Calculated properties

| Compound | Symmetry | System | Method | Remark | Result |
|---|---|---|---|---|---|
| Fe2CoGe | P4/mmm | - | r2SCAN meta-GGA | - | N(E) within ~0.2 eV of E_F 0.632 states/eV per atom; mean magnitude of the group velocity on the Fermi surface 4.286 10⁵ m/s; spin polarization around the Fermi energy -45.93 %; largest local spin magnetic moment μ_spin 2.900 μB |
| vanadium germanide (V5Ge) | Cmmm, #65 | - | mBEEF | - | N(E) within ~0.2 eV of E_F 0.871 states/eV per atom |
| Sc4CSb2 | I4/mmm | - | r2SCAN+SOC | - | N(E) within ~0.2 eV of E_F 0.877 states/eV per atom |
| intermetallic FePt2Ni | P4/mmm, #123 | under biaxial strain of -1.5% in the (001) plane | LDA (VWN) | - | N(E) within ~0.2 eV of E_F 1.033 states/eV per atom; mean magnitude of the group velocity on the Fermi surface 2.864 10⁵ m/s; spin polarization around the Fermi energy -56.56 %; largest local spin magnetic moment μ_spin 3.066 μB |
| intermetallic CrCo2Sn | Fm-3m, #225 | - | r2SCAN meta-GGA | - | N(E) within ~0.2 eV of E_F 0.550 states/eV per atom; mean magnitude of the group velocity on the Fermi surface 2.578 10⁵ m/s; spin polarization around the Fermi energy 67.92 %; VRH shear modulus G 90.75 GPa; aggregate Young's modulus Y (VRH) 233.7 GPa; elastic modulus C11 255.9 GPa |
| GdNi4Ga2Al | R-3m | - | PBEsol+SOC | - | N(E) within ~0.2 eV of E_F 0.558 states/eV per atom; largest local spin magnetic moment μ_spin 6.778 μB; max. abs. orbital moment on a single atom 0.032 μB |
| intermetallic NbTa4PtAl2 | Pm, #6 | - | HSEsol+SOC | doubtful | N(E) within ~0.2 eV of E_F 0.385 states/eV per atom |
| gold tin antimonide (AuSnSb) | F-43m, #216 | - | DFT (PBEsol) | - | N(E) within ~0.2 eV of E_F 0.359 states/eV per atom; mean magnitude of the group velocity on the Fermi surface 6.620 10⁵ m/s; VRH shear modulus G 14.95 GPa; aggregate Young's modulus Y (VRH) 42.19 GPa; Poisson's ratio (Voigt–Reuss–Hill average) 0.411; longitudinal acoustic velocity (polycrystalline average) 3.216 km s⁻¹ |
| Nb3TiN3 | Immm | - | r2SCAN+rVV10 | - | N(E) within ~0.2 eV of E_F 0.434 states/eV per atom |
| β-MoGe2 | I4/mmm, #139 | uniaxial strain ∥ [100]: +3%, transverse dimensions constant | TASK | - | N(E) within ~0.2 eV of E_F 0.131 states/eV per atom |
| zirconium silicide (Zr2Si) | I4/mcm, #140 | [001] axis strained uniaxially by +1.5% | optB88-vdW | - | N(E) within ~0.2 eV of E_F 0.590 states/eV per atom |
| intermetallic MgCd3 | Pmmn, #59 | - | r2SCAN meta-GGA | - | N(E) within ~0.2 eV of E_F 0.260 states/eV per atom |
| LiAg3 | Pm-3m | on the lattice of PtAg3 | r2SCAN meta-GGA | - | N(E) within ~0.2 eV of E_F 0.277 states/eV per atom; mean magnitude of the group velocity on the Fermi surface 10.16 10⁵ m/s; VRH shear modulus G 25.50 GPa; aggregate Young's modulus Y (VRH) 68.57 GPa; elastic modulus C11 92.53 GPa; elastic modulus C12 64.09 GPa |
| Nb2S3Te | - | nanosheet | GAM | - | N(E) within ~0.2 eV of E_F 0.783 states/eV per atom |
| intermetallic IrPb2 | C2/m, #12 | - | DFT-LDA | - | N(E) within ~0.2 eV of E_F 0.538 states/eV per atom |
| Sb2GaP2As | I4mm, #107 | - | r2SCAN meta-GGA | - | N(E) within ~0.2 eV of E_F 0.238 states/eV per atom |
| intermetallic Cu2CoAl2 | I4/mmm, #139 | - | DFT (PBEsol) | - | N(E) within ~0.2 eV of E_F 0.669 states/eV per atom; spin polarization around the Fermi energy -50.52 %; largest local spin magnetic moment μ_spin 1.142 μB |
| intermetallic MnRu2PtNi4 | P4/mmm, #123 | - | DFT (PBEsol) | - | N(E) within ~0.2 eV of E_F 1.486 states/eV per atom; spin polarization around the Fermi energy 15.08 %; largest local spin magnetic moment μ_spin 2.559 μB; MAE (positive for easy axis) 0.115 meV atom⁻¹; magnetocrystalline anisotropy energy density (positive for an easy axis) 1.546 MJ/m³; m_L (most magnetic element) 0.037 μB |
| Ni3In2 | P-3m1 | - | r2SCAN-L | - | N(E) within ~0.2 eV of E_F 0.816 states/eV per atom |
| HfPdAg | I4mm | -0.5% uniaxial strain along [110] | optPBE-vdW | - | N(E) within ~0.2 eV of E_F 0.397 states/eV per atom; mean magnitude of the group velocity on the Fermi surface 5.149 10⁵ m/s; E_strain 0.319 meV atom⁻¹; uniaxial stress σ (positive in tension) -1.074 GPa |
| strontium gold selenide (SrAuSe2) | C2/m, #12 | - | HSE06 hybrid DFT | doubtful: the cells may differ in a second way, such as a distortion that only some of them made, so their differences needn't come from the stated change | N(E) within ~0.2 eV of E_F 0.721 states/eV per atom; mean magnitude of the group velocity on the Fermi surface 2.824 10⁵ m/s |
| intermetallic Pt5Sn2 | P4/mmm, #123 | - | rev-vdW-DF2 | - | N(E) within ~0.2 eV of E_F 0.206 states/eV per atom |
| intermetallic Ti4W5 | I4/mmm, #139 | - | HSE06 hybrid DFT | - | N(E) within ~0.2 eV of E_F 0.867 states/eV per atom |
| orthorhombic Cu2GeSe3 | - | - | DFT (PBEsol) | - | N(E) within ~0.2 eV of E_F 0.156 states/eV per atom |